{"compound": "tetragonal Fe2ScSi2", "space_group": "No. 139", "system": "(001) facet", "method": "r2SCAN", "adsorption energy of whole NH3 in r2SCAN [eV]": -1.10}
{"compound": "AcGaGe", "space_group": "I41md", "system": "temperature: 300", "method": "PET-OMat, anharmonic (SCPH), on a structure that the potential relaxed and DFT didn't", "lowest static frequency in the superlattice at 300 K by SCPH in a learned potential [cm⁻¹]": 7, "static frequency of the softest mode that doubles the cell at 300 K by SCPH in a learned potential [cm⁻¹]": 7, "anharmonicity σ, with zero-point motion, at 300 K by SCPH in a learned potential": 0.29, "vibrational free energy at 300 K by SCPH in a learned potential [meV per atom]": -60.2, "temperature from which it is stable by SCPH in a learned potential [K]": 270}
{"compound": "tetragonal NbPSi", "space_group": "No. 129", "system": "hydrogen at an interstitial site (H_i)", "method": "r2SCAN", "binding energy of one added H atom [eV]": -1.26, "volume that one added H atom takes up [Å³]": 5.6, "change of the cell's net moment with one H atom added [μB]": 0.00}
{"compound": "trigonal Ba2I2Te", "space_group": "No. 164", "method": "r2SCAN+rVV10", "volume [Å³ per atom]": 47.3}
{"compound": "trigonal Cl12Li2PbZn3", "space_group": "No. 162", "method": "G0W0 from r2SCAN", "theoretical band gap by G0W0 [eV]": 3.78}
{"compound": "hexagonal AuSnTh", "space_group": "No. 186", "system": "(10-13) facet", "method": "r2SCAN+rVV10", "surface energy [J/m²]": 1.24}
{"compound": "orthorhombic LuPd", "space_group": "No. 62", "method": "r2SCAN", "energy of formation [eV per atom]": -0.95}
{"compound": "cubic Al2NiPd", "space_group": "No. 225", "method": "PBE", "volume [Å³ per atom]": 13.4}